Calculated properties

## In$_{2}$Ga$_{2}$Al$_{3}$N$_{7}$ (indium gallium aluminum nitride) (No. 8)
BEEF-vdW results
remark: doubtful: it includes the strain energy of another functional's geometry
formation energy referenced to the Imm2 phases of In$_{4}$Al$_{3}$N$_{7}$ and Ga$_{4}$Al$_{3}$N$_{7}$: 11.43 meV per atom

## In$_{3}$GaAl$_{3}$N$_{7}$ (indium gallium aluminum nitride) (No. 8)
BEEF-vdW results
remark: doubtful: it includes the strain energy of another functional's geometry
formation energy referenced to the Imm2 phases of In$_{4}$Al$_{3}$N$_{7}$ and Ga$_{4}$Al$_{3}$N$_{7}$: 17.91 meV per atom